{"formula": "SrPd3Zn2", "sg": "No. 191", "case": "(20-21) facet", "xc": "r2SCAN", "E_surf [J/m^2]": 1.19}
{"formula": "Ni3RhGe8", "sg": "Pm-3m", "case": "(111) surface, no spin", "xc": "RPBE", "E_surf [J/m^2]": 0.55}